crystal	space group	system	functional	result	lab value
FeCrTeO6	P4_2nm, #102	-	DFT (r2SCAN)	mass density 5.79 g/cm^3; signed distance to the hull of all other phases (positive above) 0 meV atom⁻¹; cohesive energy 4.70 eV/atom	-
ThAgPO	P4/nmm	-	DFT (r2SCAN)	mass density 9.20 g/cm^3; signed distance to the hull of all other phases (positive above) -11 meV atom⁻¹; cohesive energy 5.82 eV/atom	-
ZnAlAsS	R3m, #160	-	DFT (r2SCAN)	mass density 3.89 g/cm^3; signed distance to the hull of all other phases (positive above) 3 meV atom⁻¹; cohesive energy 3.52 eV/atom	-
Ag2HfTeO6	R3, #146	-	DFT (r2SCAN)	mass density 7.37 g/cm^3; signed distance to the hull of all other phases (positive above) 42 meV atom⁻¹; cohesive energy 4.72 eV/atom	-
Sc2(SeO3)2(SeO4)	P21/c	-	r²SCAN+rVV10	mass density 3.74 g/cm^3; signed distance to the hull of all other phases (positive above) -19 meV atom⁻¹; cohesive energy 4.89 eV/atom	-
SmPt2Si2	P4/nmm, #129	-	DFT (r2SCAN)	mass density 11.33 g/cm^3; signed distance to the hull of all other phases (positive above) -85 meV atom⁻¹; DOS at E_F 0.45 per eV per atom	-
CsCrV2O7	P2/c	-	DFT (r2SCAN)	mass density 4.53 g/cm^3; signed distance to the hull of all other phases (positive above) 15 meV atom⁻¹; cohesive energy 5.55 eV/atom	-
BaCu5As3	Cmcm	-	DFT (r2SCAN)	mass density 7.29 g/cm^3; signed distance to the hull of all other phases (positive above) 8 meV atom⁻¹; cohesive energy 3.71 eV/atom; DOS at E_F 0.36 per eV per atom	-
Ca3Co2O7	Cmc2_1, #36	-	DFT (r2SCAN)	mass density 4.49 g/cm^3; signed distance to the hull of all other phases (positive above) 45 meV atom⁻¹; cohesive energy 5.15 eV/atom	-
Fe8N	I4/mmm	-	DFT (r2SCAN)	mass density 7.58 g/cm^3; signed distance to the hull of all other phases (positive above) -27 meV atom⁻¹; cohesive energy 4.74 eV/atom; DOS at E_F 0.36 per eV per atom	density = 7.5 g/cm³ (x-ray density)
Sr3SiO5	P4/ncc, #130	no spin	r²SCAN+rVV10	mass density 4.82 g/cm^3; cohesive energy 6.05 eV/atom	-
SmRhGe3	I4mm, #107	-	DFT (r2SCAN)	mass density 8.17 g/cm^3; signed distance to the hull of all other phases (positive above) 12 meV atom⁻¹; DOS at E_F 0.28 per eV per atom	-